Simulation summary

CaHI2 (C2/m, no. 12) by DFT-HSE06 -> calculated minimum vertical gap between the valence and conduction bands 5.02 eV, calculated E_g^SOC 4.62 eV, calculated minimum direct band gap with spin-orbit coupling 4.66 eV
CaTi2O4-type iron(II,III) oxide by GW (G0W0@HSE06) -> calculated minimum vertical gap between the valence and conduction bands 1.51 eV, calculated E_g^SOC 1.33 eV, QP weight at the VBM 0.66, Z(CBM) 0.68
NbMo2 (Fmmm, no. 69) by DFT-r2SCAN -> imaginary part of the interband dielectric function at 0.5 eV 44, imaginary part of the interband dielectric function at 0.75 eV 38, imaginary part of the interband dielectric function at 1 eV 35, imaginary part of the interband dielectric function at 1.25 eV 37, imaginary part of the interband dielectric function at 1.5 eV 32, imaginary part of the interband dielectric function at 2 eV 27
Na5CuO4 (P4/nmm) by DFT-r2SCAN -> electric field gradient V_zz at Cu -5.03 ×10²¹ V/m², electric field gradient asymmetry η at the copper nucleus 0.00, magnitude of C_Q(Cu) 26.8 MHz, highest Cu NQR frequency 13.4 MHz, electric field gradient V_zz at O 12.3 ×10²¹ V/m², electric field gradient asymmetry η at the oxygen nucleus 0.42
CuPtSnS4 (Imma, no. 74) by DFT-r2SCAN -> average partial charge on copper by Bader partitioning 0.57 e, average partial charge on platinum by Bader partitioning 0.45 e, average partial charge on tin by Bader partitioning 1.64 e, average partial charge on sulfur by Bader partitioning -0.67 e
K2IrTa3O12 (R-3m, no. 166) by DFT-r2SCAN -> ρλ figure of merit along the worst transport axis 146 ×10⁻¹⁶ Ω m², spin polarisation of the current 100 %
Y3PtGa3Si2 (P-62m, no. 189) by DFT-r2SCAN -> ΔH_f -0.86 eV per atom
C11H9ClCuN9 (P21/m, no. 11) by r2SCAN+rVV10 -> bulk elastic modulus 18 GPa
Rb2K2V2O7 (C2/m) by DFT-HSE06 -> calculated minimum vertical gap between the valence and conduction bands 5.09 eV, calculated E_g^SOC 5.07 eV
Ba6AgIn3 (P21/m, no. 11) by DFT-r2SCAN -> average Bader volume of Ba 34.5 Å3, average Bader volume of Ag 46.1 Å3, average Bader volume of In 49.7 Å3
MgFeTiO4 (P41) by r2SCAN+U -> electric field gradient V_zz at Ti -0.45 ×10²¹ V/m², electric field gradient asymmetry η at the titanium nucleus 0.99, magnitude of C_Q(Ti) 2.69 MHz, highest Ti NQR frequency 0.515 MHz
CuInZrTe2Se (Cmcm, no. 63) by r2SCAN+rVV10 -> 44 component of the elastic stiffness tensor in Voigt notation 21.9 GPa, 55 component of the elastic stiffness tensor in Voigt notation 24.9 GPa, 66 component of the elastic stiffness tensor in Voigt notation 33.4 GPa
Cs2Ce2US6 (C2/m, no. 12) by r2SCAN+rVV10 -> conduction-band density-of-states effective mass 12 m_0, effective density of states at the conduction band edge at room temperature 1e+21 cm^-3, E(next same-spin CB) − E(lowest CB) 0.18 eV, energy of the opposite-spin conduction band minimum above the CBM 0.77 eV, effective mass (holes) 45 m_0, hole density-of-states effective mass 12 m_0
Sr4MnRuO8 (P4/mmm, no. 123) by r2SCAN+U -> electric field gradient V_zz at Mn 1.94 ×10²¹ V/m², electric field gradient asymmetry η at the manganese nucleus 0.35, magnitude of C_Q(Mn) 15.5 MHz, highest Mn NQR frequency 4.54 MHz, electric field gradient V_zz at Ru 7.35 ×10²¹ V/m², electric field gradient asymmetry η at the ruthenium nucleus 0.69
BaMgCrF7 (P21/c, no. 14) by r2SCAN+U -> 44 component of the elastic stiffness tensor in Voigt notation 36.2 GPa, 55 component of the elastic stiffness tensor in Voigt notation 36.1 GPa, 66 component of the elastic stiffness tensor in Voigt notation 42.0 GPa, 15 component of the elastic stiffness tensor in Voigt notation 8.4 GPa, 25 component of the elastic stiffness tensor in Voigt notation -5.6 GPa, 35 component of the elastic stiffness tensor in Voigt notation 7.2 GPa
Rb2PbNiF6 (Fm-3m, no. 225) by r2SCAN+U -> conduction-band effective mass 2.60 m_0
Mg2ScTaO6 (R3) by DFT-r2SCAN -> 15 component of the elastic stiffness tensor in Voigt notation -6.8 GPa
Ca2Ni4Ge3As (P4mm, no. 99) by DFT-r2SCAN -> average Bader volume of Ca 13.2 Å3, average Bader volume of Ni 14.3 Å3, average Bader volume of Ge 19.5 Å3, average Bader volume of As 21.4 Å3
Cu2PtSe4 (Imma) by DFT-r2SCAN -> real part of the dielectric constant at a wavelength of 633 nm 3.6, imaginary permittivity ε″ at 633 nm 17
Ra2LuO3Cl (P4/nmm) by r2SCAN shifted to the HSE06 gap -> direct absorption edge (α = 1 μm⁻¹) 5.58 eV, calculated E_onset − E_g 0.69 eV, direct absorption edge (α = 10 μm⁻¹) 6.36 eV, α at 589 nm (direct transitions only) 0.00 per μm, limiting efficiency of a 0.5-micrometre-thick solar cell based on the direct absorption spectrum 0.0 %
C10H16ClNO4 (P21/m, no. 11) by r2SCAN+rVV10 -> average Bader volume of C 10.0 Å3, average Bader volume of H 6.1 Å3, average Bader volume of O 15.8 Å3, average Bader volume of N 12.2 Å3, average Bader volume of Cl 5.3 Å3
BaSrMgAsP (Cmc21, no. 36) by r2SCAN+rVV10 -> magnitude of C_Q(Sr) 47.1 MHz, highest Sr NQR frequency 7.78 MHz, electric field gradient V_zz at Mg -0.70 ×10²¹ V/m², electric field gradient asymmetry η at the magnesium nucleus 0.69, magnitude of C_Q(Mg) 3.39 MHz, highest Mg NQR frequency 0.943 MHz
NiRuPt2 (Pmmm) by DFT-r2SCAN -> magnitude of C_Q(Ru) 21.4 MHz, highest Ru NQR frequency 6.29 MHz
TaPd9Sb2 (P4/mmm) by DFT-r2SCAN -> colour parameter L* 82, a* value 0.00, b* value 6, CIELAB chroma 6
RbLiTb2S4 (Cmcm) by DFT-r2SCAN -> energy separation between the two highest valence bands 0.00 eV
Gd3BiRu4O14 (R-3m, no. 166) by DFT-r2SCAN -> atomic volume 12.3 A^3/atom
TaNb2Ge (I-4, no. 82) by DFT-r2SCAN -> atomic volume 17.4 A^3/atom
Ru2AlSn (P4/mmm) by DFT-r2SCAN -> closest Ru–Al contact distance 2.68 Å, closest Ru–Sn contact distance 2.68 Å
Ca3La2Pt2 (C2/m) by DFT-r2SCAN -> 11 component of the elastic stiffness tensor in Voigt notation 46.0 GPa, 12 component of the elastic stiffness tensor in Voigt notation 24.6 GPa, 13 component of the elastic stiffness tensor in Voigt notation 21.3 GPa, 22 component of the elastic stiffness tensor in Voigt notation 59.6 GPa, 23 component of the elastic stiffness tensor in Voigt notation 25.0 GPa, 33 component of the elastic stiffness tensor in Voigt notation 45.8 GPa
Ba4Pd2CuZn (P-6m2, no. 187) by r2SCAN+rVV10 (remark: metallic, and in good metals electrons carry most of the heat) -> bulk-to-shear modulus ratio 2.65, compressional wave velocity 2.38 km/s, transverse sound velocity 1.19 km/s, mean sound speed 1.34 km/s, T_Debye 120 K, κ_ph,min 0.24 W/m·K
Y2MgZrO (P4/mmm) by DFT-r2SCAN -> 4d-projected electron count per Y site in the occupied bands 2.2, DOS-weighted average of E − E_F over occupied Y 4d states -1.51 eV, 4d-projected electron count per Zr site in the occupied bands 3.0, DOS-weighted average of E − E_F over occupied Zr 4d states -1.39 eV, 2p-projected electron count per O site in the occupied bands 4.9, DOS-weighted average of E − E_F over occupied O 2p states -6.53 eV
Ti6InAl (P-6m2, no. 187) by DFT-r2SCAN -> average Bader volume of Ti 15.0 Å3, average Bader volume of In 26.1 Å3, average Bader volume of Al 22.6 Å3